Simulation summary

At the r2SCAN+U+rVV10 level, triclinic KAg2MnBr6 (No. 1) shows an electron DOS mass m_de of 7.8 m0, an effective density of states in the conduction band at 300 K of 5.4e+20 per cm³, an energy difference from the first conduction band to the next with the same spin of 3.30 eV, an effective mass of a hole (m*_h) of 2.0 m0, a density-of-states mass m_d* for holes of 5.3 m0 and a valence band effective density of states N_v at 300 K of 3.1e+20 per cm³. According to r2SCAN, Ca3(BO3)2 (R-3c) has a shear modulus of 38.7 GPa, an E-modulus of 102 GPa, a Poisson's ratio ν of 0.32, a crystallographic density D_x of 3.12 g cm⁻³, a bulk modulus −V(∂P/∂V) of 85.2 GPa and a universal anisotropy factor A_U of 1.6. In the lab, it shows a density of 3.1 g/cm³. According to r2SCAN, monoclinic LaTaN3 (No. 12) has a size of the Ta NMR quadrupolar coupling C_Q of 899 MHz and a frequency of the uppermost Ta NQR line of 189 MHz. At the r2SCAN level, orthorhombic CaLa2Pt (No. 63) shows an unscreened intraband plasma energy of 2.44 eV, a lowest of the three principal unscreened plasma energies of 2.28 eV, a ħω of the lowest plasmon of 10.63 eV, a localized surface plasmon resonance quality factor −ε_1/ε_2 at 633 nm of 0.49, an absorptance averaged over the solar spectrum in the opaque limit of 39 % and a luminous transmittance of a 10 nm thick film of 34 %.